First-principles data

We ran OFR2 on tetragonal PdAg2ScIn2 (I4/mmm) and found that its calculated band gap is 0.00 eV.
We ran HSE06 hybrid DFT on a neutral Cd-on-Te antisite (site 1 of 3) in CdHg6SeTe6 (Imm2) (28-atom cell, from the pure elements) (remark: doubtful: it includes the strain energy of another functional's geometry) and found that its energy of formation is 2.11 eV.
When a neutral iodine monovacancy in rhombohedral HfTeHI (R3m) (supercell size: 28 atoms) is calculated with DFT-LDA (remark: doubtful), the total spin moment per cell is 0.000 Bohr magnetons and the maximum site-projected spin moment is 0.000 Bohr magnetons.
When monoclinic Au2Mg2Ba2SiGe3 (C2) is calculated with MS2 (remark: doubtful: it includes the strain energy of another functional's geometry), the ΔHf is -0.53 eV atom⁻¹.
When La8AgCu2 (C2/m) is calculated with DFT (PBEsol), the average DOS within approximately ±0.4 eV of the Fermi level is 1.109 states/eV per atom.
When a gold atom occupying a platinum lattice site in fluorite-type Sn2Pt (Fm-3m) (1 out of 8) is calculated with WC, the average DOS within approximately ±0.4 eV of the Fermi level is 0.402 states/eV per atom.
We ran r2SCAN+SOC on a (100)-oriented surface of orthorhombic Mo4WNb (Cmm2) (9.5 Å thick film) and found that its average DOS within approximately ±0.2 eV of the Fermi level is 0.790 states/eV per atom.
When orthorhombic Hg2Ba (Imma) is calculated with DFT (PBEsol), the V/N is 29.7 Å^3/atom.
We ran HISS on NbAu2 (I4/mmm) (remark: doubtful) and found that its average DOS within approximately ±0.2 eV of the Fermi level is 0.504 states/eV per atom and its average band velocity magnitude at EF is 7.652 10⁵ m/s.
When a (101)-oriented surface of tetragonal SnAu2 (I4/mmm) (17.0 Å thick film) is calculated with r2SCAN meta-GGA, the average DOS within approximately ±0.2 eV of the Fermi level is 0.330 states/eV per atom.
When a cobalt atom occupying an iron lattice site in tetragonal FeRuCaSi2 (I-4m2) (1 out of 5) is calculated with r2SCAN meta-GGA, the substitutional energy is -2.14 eV.
We ran DFT (PBEsol) on a (110)-oriented surface of orthorhombic YSO (Cmce) (10.2 Å thick film) and found that its VBM depth below vacuum is 4.08 eV.
When an arsenic atom occupying a tellurium lattice site (next to 4 Cd) in trigonal HgCd3SeTe3 (P3m1) (1 out of 12) is calculated with PBEsol+D3, the calculated E_LUMO − E_HOMO is 0.000 eV.
We ran HSE06 hybrid DFT on a gallium atom occupying a ruthenium lattice site in hexagonal Ru2B3 (P63/mmc) (with 3.57% gallium) and found that its average DOS within approximately ±0.4 eV of the Fermi level is 0.149 states/eV per atom.
We ran r2SCAN meta-GGA on a (100)-oriented surface of tetragonal TlHF2 (I4/mcm) (11.7 Å thick film) and found that its calculated band gap is 4.17 eV.
We ran DFT (PBEsol) on rhombohedral Cu5AgCo (R3m) (remark: without LO-TO splitting) and found that its highest optical phonon frequency at Γ is 273 1/cm.
We ran DFT-LDA on a neutral magnesium antisite on the gallium site (site 1 of 2) in tetragonal Ga6ZrMg (P4/mmm) (supercell size: 32 atoms) and found that its average DOS within approximately ±0.4 eV of the Fermi level is 0.382 states/eV per atom.
We ran HISS on a (001)-oriented surface of monoclinic zinc tungstate (P21/c) (7.7 Å thick film) and found that its calculated band gap is 4.24 eV.
We ran mBJ on a bismuth atom occupying a titanium lattice site in lithium niobate-type magnesium titanate (1 out of 8) and found that its total spin moment per cell is 1 Bohr magnetons and its maximum site-projected spin moment is 0.167 Bohr magnetons.
When a (100)-oriented surface of tetragonal Ga2Ru2Sc (P4/mbm) (14.1 Å thick film) is calculated with r2SCAN+SOC, the work function is 4.48 eV.
When a silicon atom occupying a carbon lattice site in rhombohedral Hf2MgC (R-3m) (1 out of 13) is calculated with MVS, the average DOS within approximately ±0.4 eV of the Fermi level is 0.385 states/eV per atom.
When an isolated sheet of tetragonal SnPd5Te2 (I4/mmm) (number of layers: 2) is calculated with HSE06+D3(BJ) (remark: doubtful), the work function is 4.59 eV.
We ran r2SCAN meta-GGA on La6Ru6ZnCd2 (Immm) and found that its ρ is 8.468 g/cm³, its nearest-neighbor distance averaged over all atoms is 2.773 Å, its lattice constant a is 5.821 Å, its b is 8.468 Å, its unit-cell edge length c is 13.77 Å and its mean interatomic distance between zinc and its 4 nearest neighbouring atoms is 2.705 Å.
We ran r2SCAN meta-GGA on monoclinic TiSrBaSe4 (P21/m) and found that its lattice constant a is 7.127 Å, its b is 7.068 Å and its unit-cell edge length c is 8.971 Å.